DFT results

Cd4Hg3ZnS8 [Pm] by r²SCAN+SOC → calculated widest gap near the Fermi level 0.818 eV, calculated gap between filled and empty levels 0.818 eV
Sr6ZrO8 [Fm-3m] by GW (G₀W₀@r²SCAN) → calculated widest gap near the Fermi level 5.321 eV, calculated gap between filled and empty levels 5.321 eV